Simulation summary

The reaction Ru(tmm)(CO)3 → Ru(tmm)(CO)2* + CO (Ru(tmm)(CO)3 = tricarbonyl(trimethylenemethane)ruthenium) at a full inhibitor layer of butylphosphonic acid (bound by BuPO3H2 + OH* → PC4H10O3* + H2O; 0.7 per nm²) on amorphous SiO2 with a methylated surface, used as a model of SiOCH, having 2.8 Si-CH3 and 1.4 OH per square nanometer (supercell area of 1.45 nm²) was studied in HSE06-D3(BJ)//r2SCAN+rVV10 (remark: not checked against measurements; one patch of a glass that a learned potential made; the slab may have a lower form), where its saddle-point energy relative to the isolated reactants equals 1.24 eV, its E_a from the adsorbed state equals 1.90 eV, its E_TS(inhibited) − E_TS(uninhibited), each at its best site equals 0.08 eV, its ΔE_rxn (separated reactants → adsorbed products) equals 1.15 eV and its reaction energy between isolated reactants and isolated products equals 1.35 eV.
The reaction HfCp(NMe2)3 → C11H22HfN3* + H* (by C-H scission; HfCp(NMe2)3 = (cyclopentadienyl)tris(dimethylamido)hafnium) at a full inhibitor layer of trimethoxy(phenyl)silane (bound by SiPh(OMe)3 → SiC9H13O3* + ½ H2; 1.3 per nm²), less one molecule per cell, on clean (110) surface of tungsten (supercell area of 1.48 nm²) was studied in rev-vdW-DF2//r2SCAN+rVV10 (remark: not checked against measurements; an unconfirmed saddle), where its saddle-point energy relative to the isolated reactants equals -1.00 eV, its E_a from the adsorbed state equals 0.41 eV and its E_TS(inhibited) − E_TS(uninhibited), each at its best site equals 1.67 eV.
The reaction N-H* + HfI4 → N-HfI3* + HI at a full inhibitor layer of butanal (bound by butanal → C4H8O*; 0.9 per nm²) on a-Si3N4 surface bearing 4.3 NH2 groups and 4.3 NH groups per nm² (supercell area of 1.16 nm²) was studied in optB88-vdW//r2SCAN+rVV10 (remark: not checked against measurements; its edge-sharing tetrahedra may be unusually reactive; one patch of a glass that a learned potential made; the slab has a lower form), where its saddle-point energy relative to the isolated reactants equals -1.23 eV, its E_a from the adsorbed state equals 0.49 eV and its E_TS(inhibited) − E_TS(uninhibited), each at its best site equals 0.09 eV.
The reaction [C6H5N]H* + MoCp2H2 → [C6H5N]MoH(C5H5)2* + H2 (MoCp2H2 = bis(cyclopentadienyl)dihydridomolybdenum) at a full inhibitor layer of aniline (bound by aniline + OH* → C6H6N* + H2O; 4.5 per nm²) on amorphous Al2O3 with 7.2 OH per nm² (1.11 nm² cell) was studied in HSE06-D3(BJ)//r2SCAN+rVV10 (remark: not checked against measurements; from a constrained structure, not a true saddle; one patch of a glass that a learned potential made; the slab has a lower form), where its saddle-point energy relative to the isolated reactants equals 6.05 eV and its E_a from the adsorbed state equals 6.60 eV.
Within r2SCAN+rVV10, the reaction [C4H8O3P]H* + RuO4 → [C4H8O3P]ORuO2(OH)* at a full inhibitor layer of butylphosphonic acid (bound by BuPO3H2 → PC4H10O3* + ½ H2; 5.7 per nm²) on clean (0001) surface of ruthenium (supercell area of 1.57 nm²) (remark: not checked against measurements; the reference layer relaxed to a lower form) is found to have a saddle-point energy relative to the isolated reactants of 0.24 eV and a ΔE_rxn (separated reactants → adsorbed products) of -1.65 eV.